Computed values

Task: estimate the r2SCAN+rVV10 result for monoclinic SrCaNi2B2N2 (P21/m, monoclinic).
Answer: G 72 GPa and modulus of elasticity 182 GPa